Hf6NiSb2 [No. 189] was studied in r2SCAN, where its partial DOS of Hf 5d states at EF per eV and Hf atom equals 0.67, its partial DOS of Ni 3d states at EF per eV and Ni atom equals 0.38, its partial DOS of Sb 5s states at EF per eV and Sb atom equals 0.006 and its partial DOS of Sb 5p states at EF per eV and Sb atom equals 0.051.
Within r2SCAN, NaTaSiO5 [C2/c] is found to have an E_hull of 0.0 meV atom⁻¹, a crystal binding energy relative to isolated atoms of 6.45 eV atom⁻¹, a D_calc of 5.31 g/cc and a formation energy with SOC of -2.961 eV atom⁻¹.